Calculated properties

[RPBE//rev-vdW-DF2] elementary step cyclo[CH(SiH3)CHCHCHCH]* → cyclo[CH(SiH2)CHCHCHCH]* + H* on ZrSi2(021) with Si termination (lattice setting c < a < b) (remark: the barrier may be too low, as DFT didn't follow the whole path): activation barrier relative to the adsorbed reactant = 0.69 eV, transition-state energy relative to the gas-phase reactant = 0.68 eV
[ωB97X-D3(BJ)] protonolysis reaction ReCl5(g) + H2O2(g) → Re(OOH)Cl4(g) + HCl(g): first reactant's reacting Re–Cl bond length = 2.29 Å, Mayer bond index for the Re-Cl bond that reacts in the first reactant = 1.04, Hirshfeld charge of Re in the first reactant = 0.46 e, separation between the H and O atoms of the second reactant's reacting bond = 0.97 Å, Mayer bond order of the reacting H-O bond in the second reactant = 0.98
[r2SCAN+rVV10] amorphous Hf2Si2O5N2 network, reaction Hf-N + HCl → Hf-Cl + H-N of one molecule with one Hf-N bond, at one 2.12 Å bond picked for a low transition state, with the attacked Hf bonded to 3 O and 2 N, and the leaving N to 1 Si and 2 Hf at angles of 99° and 135° to the bond, in the product (remark: a learned potential made the glass; the attacked bond doesn't fully break): net charge on the attacked Hf by Bader partitioning = 2.56 e, atoms-in-molecules (AIM) net charge of the leaving nitrogen = -1.75 e, q_Bader(Cl of the molecule) = -0.71 e, Bader effective charge of the H atom that undergoes transfer = 0.39 e
[harmonic transition-state theory on rev-vdW-DF2] the reaction CNH2* → NH2* + C* on Si-terminated HfSi(210) (axes b < c < a) (remark: this method missed its lab check on barriers; the surface itself rearranges): log10 of the reverse rate constant in s⁻¹ at 300 °C, per site at unit coverages = 1.4
[RPBE//rev-vdW-DF2] H2* + Cl* → HCl* + H* at the (100) facet of CoSi terminated by both Co and Si, with 8.5 Cl per nm² already preadsorbed, in-plane cell area 1.17 nm² (remark: the barrier may be too high, as the path starts above the reactants' lowest state; the surface itself rearranges; it binds differently on the clean surface; the clean surface's value is doubtful): coverage-induced shift of the transition-state energy from its clean-surface value, both relative to the gas phase = 2.11 eV
[G0W0@ωB97X-D3(BJ)//ωB97X-D3(BJ)] gaseous WCl(NH2), name: amidochlorotungsten (remark: not checked against measurements; a ground state's spin is unsure): binding energy of occupied level 7, counted from the highest, with levels of like energy grouped = 11.5 eV, binding energy of occupied level 8, counted from the highest, with levels of like energy grouped = 11.8 eV, binding energy of occupied level 9, counted from the highest, with levels of like energy grouped = 12.2 eV, binding energy of occupied level 10, counted from the highest, with levels of like energy grouped = 12.5 eV, binding energy of occupied level 11, counted from the highest, with levels of like energy grouped = 14.4 eV, binding energy of occupied level 12, counted from the highest, with levels of like energy grouped = 14.7 eV
[r2SCAN + a Boltzmann size-effect model] orthorhombic Lu2Ni2In [Cmmm], averaged over crystallographic orientations, no grain boundaries, Fuchs-Sondheimer p = 0, b > a (remark: not checked against measurements; its bulk resistivity comes from a calculation that missed its lab check): square-wire resistivity at 295 K and 5 nm linewidth = 55.5 μΩ·cm, square-wire resistivity at 295 K and 10 nm linewidth = 36.8 μΩ·cm, square-wire resistivity at 295 K and 20 nm linewidth = 27.4 μΩ·cm, square-wire resistivity at 295 K and 50 nm linewidth = 22.0 μΩ·cm
[DD-RSH-CAM] cubic MgZn7Se8 [F-43m], Mo interstitial, alloy with ordered site occupancies: shortest Mo–Se separation, defect charge +3 = 2.69 Å, shortest Mo–Zn separation, defect charge +2 = 2.65 Å, shortest Mo–Zn separation, defect charge +1 = 2.63 Å, shortest Mo–Zn separation, defect charge 0 = 2.59 Å
[HSE] monoclinic GaAl7N8 [Cm], Ir atom occupying an Al lattice site, chemically ordered alloy, 4b site, 4 N neighbors, mean bond length 1.89 Å: highest stable defect charge state = 2 e
[HSE] beta-trisilicon tetranitride, C atom occupying a N lattice site next to a Si antisite on the N site, charge -1, spin 1/2, on the N site with 3 Si at a mean 1.73 Å and the N site with 3 Si at a mean 1.73 Å, about C1 symmetry, nucleus: Si with 1 C at 1.95 Å and 3 Si at 2.11 to 2.19 Å, part of the defect, 2.11 Å from the atom with the most spin (remark: this charge is never the stable one): local spin population from Voronoi analysis = 0.178 electrons, l = 0 projected spin population in the atom's PAW sphere = 0.005 electrons, PAW-sphere p spin population of the atom = 0.013 electrons, d contribution to the site's PAW-sphere spin magnetisation = 0.034 electrons
[LAK on r2SCAN geometries] low-density amorphous structure of InGaZnO4 at 4.75 grams per cubic centimetre, In atom (neighbours O at 2.09, 2.11, 2.14, 2.14 and 2.29 Å; nearest metal Ga at 3.08 Å; 3.05 Å from the defect) at an O vacancy with two H 3.0 Å away (charge +1; as H2; the missing O was bonded to 1 Ga and 2 Zn; the metals nearest to the vacant site are Ga at 1.8 Å, Zn at 2.6 Å, Zn at 2.8 Å, In at 3.1 Å and Ga at 3.7 Å) (remark: a learned potential made the glass; the structure isn't a minimum in HSE06; this form is never the stable one in HSE06): site-projected s spin magnetisation (PAW sphere) = -0.001 electrons, atomic p spin population (PAW sphere) = -0.003 electrons, l = 2 spin population in the atom's PAW augmentation sphere = 0.001 electrons
[BEEF-vdW on rescaled rev-vdW-DF2 geometries] Al/Ru-terminated RuAl(110) with one Ru atom 4.2 Å below the surface replaced by Zn (remark: the same calculation in rev-vdW-DF2 missed its lab check on pure metals): formation energy of substitutional Zn on the Ru site (referenced to the elemental solids) = 0.61 eV
[HSE06 on r2SCAN geometries] amorphous form of In2O3, In atom (bonded to 6 O at 2.07 to 2.34 Å), quenched sample no. 6, free of defects (remark: such values missed their lab check, which had only other elements; a learned potential made the glass): ¹¹⁵In quadrupolar coupling constant C_Q = 193 MHz
[HSE06+rVV10 on r2SCAN+rVV10 geometries] one Ta adatom on freestanding perfect h-BN monolayer with the in-plane lattice expanded by 6% biaxially (remark: not checked against measurements; assumes that the spin changes freely): penetration barrier through the sheet from the landing site = 1.67 eV
[GGA-PBEsol] AlN:Ca,Hf (8.33 and 8.33 cat%, respectively), layered hexagonal structure with the layers fixed flat, film constrained in plane to the (0001) net of the wurtzite phase, equibiaxial strain -1%, alloy modeled by one Al40Ca4Hf4N48 SQS (remark: not checked against measurements): relative energy (wurtzite film = 0) = 393.2 meV per formula unit
[GGA-PBEsol] In impurity at the fcc-Cu Σ13(510)[001] STGB, one impurity atom per 0.98 nm² (remark: the same calculation in r2SCAN missed its lab check): solute binding energy at the most stable site relative to a substitutional site in bulk Cu, negative if bound = -1.22 eV